{"formula": "AlN (aluminum nitride)", "case": "nearest-neighbor Sc_Al–v_Al pair, charge 0, spin 3/2, about Cs symmetry, nucleus: N with 2 Al at 1.83 Å and 1 Sc at 2.00 Å, 3.23 Å from the atom with the most spin", "xc": "HSE06 hybrid DFT", "smallest-magnitude principal value of the ¹⁴N hyperfine tensor [MHz]": 3.79, "nitrogen-14 hyperfine interaction tensor eigenvalue with the middle absolute value [MHz]": 3.88, "A(¹⁴N) principal value (largest in magnitude) [MHz]": 23.3, "core-polarization contribution to the ¹⁴N isotropic hyperfine coupling constant [MHz]": -6.78}